Simulation summary

Compound	Symmetry	System	Functional	Result
Fe6PtCo	P4/mmm, #123	-3% biaxial strain in the (110) plane	EAM (force field)	energy relative to the unstrained cell 12.93 meV/atom; mean in-plane stress, positive in tension -5.682 GPa
Co4Cu	Cm, #8	-3% uniaxial strain along [100], other dimensions held	MEAM (force field)	energy relative to the unstrained cell 10.77 meV/atom; uniaxial stress, positive in tension -10.59 GPa
SnSi6Ge7	C2	-0.5% biaxial strain in the (100) plane	PET-OMAD-S (machine-learned potential)	energy relative to the unstrained cell 0.440 meV/atom; mean in-plane stress, positive in tension -0.632 GPa
WSSe	-	2D form, +2% uniaxial strain in its plane, at right angles to a shortest lattice vector	Stillinger-Weber (force field)	energy relative to the unstrained cell 4.505 meV/atom; uniaxial stress, positive in tension 2.407 N/m
WMo	Cmmm, #65	+2% biaxial strain in the (010) plane, other dimensions held	PET-OMat-S (machine-learned potential)	energy relative to the unstrained cell 23.47 meV/atom; mean in-plane stress, positive in tension 11.20 GPa
Zr3NbMo2N6	Cm, #8	-1% biaxial strain in the (010) plane	PET-MAD-S 1.6 (machine-learned potential)	energy relative to the unstrained cell 3.963 meV/atom; mean in-plane stress, positive in tension -5.447 GPa
PbSi5	C2/m, #12	+2% biaxial strain in the (010) plane	PET-OMat-S (machine-learned potential)	energy relative to the unstrained cell 7.749 meV/atom; mean in-plane stress, positive in tension 2.608 GPa
InGaAl2As2Sb2	Pm, #6	+2.4% biaxial strain in the (001) plane	SevenNet-l3i5 (machine-learned potential)	energy relative to the unstrained cell 8.420 meV/atom; mean in-plane stress, positive in tension 1.950 GPa
Nb5V2C3N4	Imm2, #44	+1.2% biaxial strain in the (001) plane	PET-OMAD-S (machine-learned potential)	energy relative to the unstrained cell 4.686 meV/atom; mean in-plane stress, positive in tension 6.076 GPa
Al7PAs6	Imm2, #44	-1% biaxial strain in the (001) plane	PET-OMat-S (machine-learned potential)	energy relative to the unstrained cell 1.595 meV/atom; mean in-plane stress, positive in tension -1.118 GPa
Al2PAs	R3m, #160	+4.5% biaxial strain in the (0001) plane, other dimensions held	LDA	energy relative to the unstrained cell 48.82 meV/atom; mean in-plane stress, positive in tension 7.461 GPa
In5AlN6	Cm	+2.25% uniaxial strain along [100], other dimensions held	LDA	energy relative to the unstrained cell 5.163 meV/atom; uniaxial stress, positive in tension 5.015 GPa